First-principles data

Calculations on P migration by the interstitial mechanism in Ti in P63/mmc (in the slowest direction, along [001]) with r2SCAN+rVV10 + harmonic transition-state theory on rescaled r2SCAN geometries and vibrations (remark: not checked against measurements; most of the impurity would be trapped at vacancies, so a measured diffusivity would be lower; reaching this path from the most stable site may cost more) yield a log10 diffusivity (m²/s, T = 100 °C) of -19.4, a log10 diffusivity (m²/s, T = 400 °C) of -13.1, a log10 diffusivity (m²/s, T = 800 °C) of -10.2, an Arrhenius activation energy E_a of diffusion at 400 °C of 1.05 eV and a log10 D_0 (D_0 in m²/s, T = 400 °C) of -5.3.
Calculations on substitutional Sc on the Hf site in ordered Hf0.5Zr0.5O2 in P-1, triclinic (an ordered alloy) with DD-RSH-CAM yield a nearest-neighbour Sc–O distance, charge state +1 of 2.06 Å, a distance of the Sc atom from the lattice site, charge +1 of 0.21 Å, a nearest-neighbour Sc–O distance, charge state -1 of 2.06 Å and a distance of the Sc atom from the lattice site, charge -1 of 0.03 Å.
With HISS, we obtain for substitutional C on the O site in A-type La2O3 (net spin 2 μB at charge 0 and 1 μB at charge -1) (remark: such values missed their lab check) a relaxation energy in charge state 0, from the equilibrium geometry of charge state -1 of 0.78 eV, a Huang–Rhys factor on the q = 0 potential energy surface, starting from the q = -1 structure of 23, an effective mode energy in charge state 0, one-dimensional 0/-1 configuration coordinate of 26 meV, a relaxation energy in charge state -1, from the equilibrium geometry of charge state 0 of 0.79 eV, a Huang–Rhys factor on the q = -1 potential energy surface, starting from the q = 0 structure of 23 and an effective mode energy in charge state -1, one-dimensional 0/-1 configuration coordinate of 26 meV.
With r2SCAN with a full core hole, we obtain for an O atom (neighbours Ga at 1.82 Å (which has 4 O), In at 2.17 Å (5 O), Ga at 2.17 Å (5 O), In at 2.29 Å (6 O)) in amorphous indium-gallium oxide (1:2 In:Ga) (defect-free, quenched sample 6, 1 eV broadening, energy scale calibrated to ZnO's measured peak) (remark: not checked against measurements; a learned potential made the glass) an O K-edge XANES peak height (absolute cross section, peak 1 of 2) of 1.15 Mb and a maximum cross-section σ_max of O K-edge absorption peak 2 of 2 of 0.93 Mb.